Computed values

| Crystal | System | Method | Remark | Quadrupole coupling C_Q of ¹⁷O [MHz] |
|---|---|---|---|---|
| low-density amorphous structure of InGaZnO₄ at 4.75 grams per cubic centimetre | O atom (bonded to 1 In and 2 Ga at 1.86 to 2.15 Å), defect-free, quenched sample 1 | r2SCAN with semicore states | such values missed their lab check; a learned potential made the glass | 4.43 |